Task: estimate the PBEsol result for a film, in (010) orientation, of Sc6Au5Ag (roughly 7 Å in thickness, a {110} face of the cubic parent, outermost gold substituted with palladium) (remark: doubtful).
Answer: mean density of states in a window of roughly ±0.2 eV centred on EF 0.651 states/eV per atom

Task: estimate the HSE06 result for a (001) slab of tetragonal Pd2Ni in I4/mmm, no. 139 (10.9 Å thick film) (remark: doubtful: the cells may be in different spin or electronic states, so their differences needn't come from the stated change).
Answer: mean density of states in a window of roughly ±0.2 eV centred on EF 0.324 states/eV per atom, spin polarisation of the electronic states near the Fermi level -30.66 % and maximum spin magnetic moment on a single atom 1.428 μ_B

Q: What does GAM give for cubic Hf3Si in Pm-3m, no. 221?
A: The mean density of states in a window of roughly ±0.2 eV centred on EF is 0.909 states/eV per atom and the Fermi-surface average of vF is 3.455 10⁵ m/s.

Q: What does PBEsol give for a film, in (100) orientation, of SrCu2As2 (with a thickness of about 11 Å, orientation given in the ordered crystal's own axes)?
A: The mean density of states in a window of roughly ±0.2 eV centred on EF is 0.325 states/eV per atom.